Q: What does r²SCAN+rVV10 give for BeAl6As4Se4 (space group F-43m)?
A: The bulk modulus is 66 GPa.

Q: What does r²SCAN give for Mg4CuZn4AlSi10P20 (space group I-4)?
A: The bulk modulus is 88 GPa.

Task: estimate the r²SCAN result for Cu6Al19Se32 (space group Cm).
Answer: bulk modulus 48 GPa

Q: What does LDA give for Si5O(AsO4)6 (space group R-3)?
A: The bulk modulus is 73 GPa.

In experiments on BeS (F-43m), the bulk modulus is 105 GPa.
Task: estimate the r²SCAN result for BeS (space group R3m).
Answer: bulk modulus 97 GPa

Q: What does r²SCAN give for SbB4As3O16 (space group P-4)?
A: The bulk modulus is 54 GPa.

Q: What does r²SCAN+rVV10 give for GaTi4Ge2SbO16 (space group Pmma)?
A: The bulk modulus is 215 GPa.

When LiBr (Fm-3m) is measured, the bulk modulus is 23.8 GPa.
Task: estimate the r²SCAN+rVV10 result for wurtzite LiBr.
Answer: bulk modulus 22 GPa

Task: estimate the r²SCAN result for Ti3Al7Ge2 (space group C2/m).
Answer: bulk modulus 118 GPa

Q: What does r²SCAN give for K2VSeO5F (space group P21/c)?
A: The bulk modulus is 17 GPa.

Task: estimate the r²SCAN result for Sc2Sb (space group P4/nmm).
Answer: bulk modulus 76 GPa

Q: What does r²SCAN+D4 give for TaTe2 (space group P-1)?
A: The bulk modulus is 29 GPa.

Task: estimate the r²SCAN result for Hf3Hg2B4 (space group P-3m1).
Answer: bulk modulus 161 GPa

Q: What does r²SCAN give for Cd17Al2Si6O32 (space group P-1)?
A: The bulk modulus is 116 GPa.

Task: estimate the r²SCAN result for ZrNTe (space group P4/nmm).
Answer: bulk modulus 34 GPa

Q: What does r²SCAN+rVV10 give for K3AsTe3 (space group P2_13)?
A: The bulk modulus is 13 GPa.

Task: estimate the r²SCAN result for ThGe (space group P6_3/mmc).
Answer: bulk modulus 89 GPa

Task: estimate the r²SCAN result for CsSc3Pt2Sn (space group I4/mmm).
Answer: bulk modulus 24 GPa

Q: What does r²SCAN give for OsSi2P4 (space group Cm)?
A: The bulk modulus is 151 GPa.

Q: What does r²SCAN give for NbO2Cl (space group P4/n)?
A: The bulk modulus is 40 GPa.

Measurements on BeAl2O4 (olivine, Pnma) find a bulk modulus of 242 GPa (single crystal, 300 K, isothermal, K' fixed at 4, natural sample, high-pressure X-ray diffraction).
Q: What does r²SCAN give for BeAl2O4 (space group Fd-3m)?
A: The bulk modulus is 228 GPa.

Task: estimate the r²SCAN result for Mg8Rh4BeB23 (space group Pm).
Answer: bulk modulus 186 GPa

Task: estimate the r²SCAN result for CoPd2 (space group P4/nmm).
Answer: bulk modulus 186 GPa

Task: estimate the r²SCAN result for La4IrO7 (space group C2/m).
Answer: bulk modulus 126 GPa